Hf6C5N (No. 12), dilute As solute by r2SCAN -> solution energy of As relative to its pure element 0.58 eV, As dissolution enthalpy under solute-saturated conditions 2.34 eV, As-induced volume change per dopant atom 15.3 Å^3
ZrMnSi2 (Immm), dilute As solute by r2SCAN -> solution energy of As relative to its pure element -0.31 eV, As dissolution enthalpy under solute-saturated conditions 0.54 eV, As-induced volume change per dopant atom 2.3 Å^3, ΔH_sol(saturation) − ΔH_sol(elemental reference) 0.85 eV
Ti4GeSi3 (P21/m), dilute As solute by r2SCAN -> solution energy of As relative to its pure element -0.15 eV, As dissolution enthalpy under solute-saturated conditions 0.65 eV, As-induced volume change per dopant atom -0.3 Å^3
Fe2Si3 (No. 164), dilute As solute by r2SCAN -> solution energy of As relative to its pure element 0.93 eV, As dissolution enthalpy under solute-saturated conditions 1.01 eV, As-induced volume change per dopant atom 2.6 Å^3
NbSi (No. 63), dilute As solute by r2SCAN -> solution energy of As relative to its pure element 0.70 eV, As dissolution enthalpy under solute-saturated conditions 1.33 eV, As-induced volume change per dopant atom 3.3 Å^3
Co6AlSi (No. 123), dilute As solute by r2SCAN -> solution energy of As relative to its pure element -0.08 eV, As dissolution enthalpy under solute-saturated conditions 0.34 eV, As-induced volume change per dopant atom 1.2 Å^3
AlB2-type yttrium disilicide, dilute As solute by r2SCAN -> solution energy of As relative to its pure element 0.01 eV, As dissolution enthalpy under solute-saturated conditions 1.71 eV, As-induced volume change per dopant atom 9.5 Å^3
ordered W0.75Mo0.25 (No. 225), dilute As solute by r2SCAN -> solution energy of As relative to its pure element 1.19 eV, As dissolution enthalpy under solute-saturated conditions 1.88 eV, As-induced volume change per dopant atom -1.5 Å^3, binding energy between a vacancy and a solute As atom 0.67 eV
Zr6N5 (No. 12), dilute As solute by r2SCAN -> solution energy of As relative to its pure element 0.47 eV, As dissolution enthalpy under solute-saturated conditions 3.36 eV, As-induced volume change per dopant atom 15.6 Å^3
Hf3ZrN (No. 8), dilute As solute by r2SCAN -> solution energy of As relative to its pure element -0.08 eV, As dissolution enthalpy under solute-saturated conditions 3.18 eV, As-induced volume change per dopant atom -8.3 Å^3
monoclinic iron germanide, dilute As solute by r2SCAN -> solution energy of As relative to its pure element 0.11 eV, As dissolution enthalpy under solute-saturated conditions 0.26 eV, As-induced volume change per dopant atom 1.6 Å^3, ΔH_sol(saturation) − ΔH_sol(elemental reference) 0.15 eV
B20 cobalt monosilicide, dilute As solute by r2SCAN -> solution energy of As relative to its pure element 0.64 eV, As dissolution enthalpy under solute-saturated conditions 1.05 eV, As-induced volume change per dopant atom 3.1 Å^3